## tetragonal Co1 Ga1 Ru1 Zr1 in P4/nmm
OFR2 results
net spin moment: 0.0 μB per atom

## tetragonal Hf6 N2 Ti1 Zr1 in I4/mmm
GGA-PBEsol results
near-Fermi-level density of states (DOS, window half-width ≈ 0.4 eV): 0.870 states/eV per atom